First-principles data

huntite-type NdGa3B4O12 by r2SCAN+rVV10 → modulus of elasticity in shear 65 GPa, elastic modulus (E) 175 GPa
ferrous pseudobrookite (Ti2FeO5) by r2SCAN+U → site magnetic moment (max.) 3.40 Bohr magnetons, volume magnetization μ0M 0.00 T, E(lowest non-FM order) − E(FM) -13.1 meV per magnetic atom
Co3(AsO4)2 (P21/c), temperature: 1200 by PET-OMat corrected by r2SCAN+U → CTE anisotropy Δα (max − min over a, b and c) between 300 K and 1200 K, from MD using a DFT-corrected force field 3.7 ×10⁻⁶ K⁻¹, magnitude of the average coefficient of linear thermal expansion between 300 and 1200 K 13.7 ×10⁻⁶ K⁻¹
MnDySi (Pnma) by DFT (r2SCAN) → mean atomic volume 19.0 Å3/atom